We ran the study of a defect in HSE06 (with r2SCAN+rVV10's lattice and size correction) on the bismuth interstitial in Sb2TeSe2 (R-3m) and found that its donor ionisation energy E_C − E_D calculated with HSE06 is 0.20 eV and its deepest defect energy level above the VBM or below the CBM, whichever is closer (DFT-HSE06) is 0.20 eV. When Re on Ho's site in KHoO2 (R-3m) is calculated with the study of a defect in HSE06 (with r2SCAN's lattice and size correction) (remark: 4f levels left out), the donor ionisation energy E_C − E_D calculated with HSE06 is 1.38 eV, the HSE06 defect acceptor level above the VBM is 4.83 eV and the deepest defect energy level above the VBM or below the CBM, whichever is closer (DFT-HSE06) is 2.08 eV. When Zr on Ga's site in wurtzite GaN (P63mc) is calculated with a hydrogen-like model (on r2SCAN's band mass) (remark: a hydrogen-like estimate), the donor ionisation energy E_C − E_D calculated with HSE06 is 0.03 eV and the deepest defect energy level above the VBM or below the CBM, whichever is closer (DFT-HSE06) is 0.03 eV.